At the transition-state theory on optB88-vdW//r2SCAN+rVV10 (no better than guessing on published processes) level, the initial uptake of (1,3-cyclohexadiene)(p-cymene)ruthenium after the inhibitor (dimethylamino)trimethylsilane (100 Pa; a layer with a one-molecule gap in each cell wherever it stays) on bare Ru(0001) surface relative to amorphous SiO$_2$ with 4.1 OH nm⁻² (precursor gas at 10 Pa) (remark: r2SCAN+rVV10 missed its lab check on sticking probabilities; first steps on ideal surfaces, not a film's selectivity; one patch of a glass that a learned potential made; the limits are for a further step that takes 1 s or no time; the slab has a lower form; this approach missed its lab check on selectivity; uptake on Ru(0001) may be too high; uptake on SiO2 is rough) shows a lower limit of log10 of the uptake rate on Ru(0001) over that on SiO2 (150 °C) of 8.3, a lower limit of log10 of the uptake rate on Ru(0001) over that on SiO2 (250 °C) of 4.7, a upper limit of log10 of the uptake rate on Ru(0001) over that on SiO2 (150 °C) of 16.9 and a upper limit of log10 of the uptake rate on Ru(0001) over that on SiO2 (250 °C) of 17.5.